## C12H12P2S2 (P-1), at 3 GPa
HSE12s results
remark: doubtful
m_e*: 1.16 m_e

## NpRh2Ge2 (I4/mmm)
rVV10 results
volume per atom: 18 Å3/atom

## KCoO2 (R-3m)
PBEsol results
heat of formation: -1.3 eV per atom

## SrLa3Mg4 (I4/mmm)
r2SCAN+SOC results
mean density of states in a window of roughly ±0.4 eV centred on E_F: 1.004 states/eV per atom

## vanadium digermanide (Fddd)
PBEsol results
mean density of states in a window of roughly ±0.2 eV centred on E_F: 0.738 states/eV per atom

## 18R-tin diselenide, pressure: 2 GPa
rev-vdW-DF2 results
remark: doubtful: the gap is so narrow that the bands may be crossed or inverted
calculated min. direct gap: 0.549 eV
experiment: SnSe2 (CdI2 type (C6), P-3m1) at ambient pressure: smallest direct gap 1.62 eV (direct transition, optical absorption)

## MgPb3S4 (C2/m)
HSE06 results
cell length a: 13.57 Å
cell parameter along the b axis: 4.077 Å
cell parameter along the c axis: 7.192 Å
D_calc: 6.580 g/cm³
mean nearest-neighbour (NN) spacing: 2.734 Å
conventional unit-cell parameter β: 100.9 degrees

## CsAlSe2 (C2/c), in the CsGaSe2 lattice
r²SCAN results
bulk modulus B: 14 GPa

## WPd3 (Pm-3n)
PBEsol results
mean density of states in a window of roughly ±0.2 eV centred on E_F: 0.338 states/eV per atom
modulus of rigidity (Hill average): 68.29 GPa
Young's modulus (Voigt–Reuss–Hill average): 187.9 GPa
C11: 485.9 GPa
C12: 134.5 GPa
C44: 31.76 GPa

## Pd4Cu3Ga (Cmmm), Cmmm-ordered, unlike-pair fraction 42%
PBEsol results
D_calc: 10.78 g/cm³
mean nearest-neighbour (NN) spacing: 2.565 Å
cell length a: 5.959 Å
cell parameter along the b axis: 11.95 Å
cell parameter along the c axis: 5.933 Å

## C5FeO5 (C2/c), under biaxial strain of +1.2% in the (100) plane
r2SCAN+D3(BJ) results
remark: doubtful
hole eff. mass (directional harmonic avg.): 6.584 m_e

## Cu2SnAs2 (I-42d)
PET-OMAD-S (machine-learned potential) results
remark: without LO-TO splitting
ω_max(Γ): 241 cm⁻¹

## LiOsSb2O6 (R3)
r²SCAN results
calculated E_gap: 0.0 eV

## In4ZrTe4 (P-1), +1% [001] uniaxial strain
PBEsol results
total energy per atom referenced to zero strain: 0.423 meV/atom
uniaxial stress (tension positive): 0.450 GPa

## Al4NP2As (P3m1)
MACE-MPA-0 (machine-learned potential) results
remark: without LO-TO splitting
ω_max(Γ): 671 cm⁻¹

## KLiAuAs (R3m)
HSE06 results
remark: doubtful: it includes the strain energy of another functional's geometry
heat of formation: -0.5 eV per atom

## AgCuZn4 (C2/m), under biaxial strain of -1.5% in the (100) plane
PBEsol results
mean density of states in a window of roughly ±0.2 eV centred on E_F: 0.210 states/eV per atom
total energy per atom referenced to zero strain: 3.220 meV/atom
avg. in-plane stress (+ = tension): -2.473 GPa

## Ru2PdNiSiGe3 (P1), P1-ordered, unlike-pair fraction 17%
PBEsol results
heat of formation: -0.4 eV per atom

## AgNa2AsS4 (Pmn21)
TASK results
hole eff. mass (directional harmonic avg.): 1.260 m_e

## LaCrH6 (R-3m)
r²SCAN results
remark: not the ground state
total magnetic moment per atom: 0.4 μ_B/atom

## Sc4TiMnPt6 (P-3m1), in the Sc4TiMnNi6 lattice
r²SCAN results
mean nearest-neighbour (NN) spacing: 2.600 Å
mean distance between the platinum site and the 12 closest atoms: 2.705 Å

## TiNi2Al (Fm-3m), +1.6% biaxial strain in the (001) plane
LDA results
volume per atom: 12 Å3/atom

## Nb5Mo (P4/mmm)
MACE-MPA-0 (machine-learned potential) results
heat of formation: 0.0 eV per atom

## Sc2FeCo3 (R-3m), +1.6% biaxial strain in the (0001) plane
r²SCAN results
total magnetic moment per atom: 0.8 μ_B/atom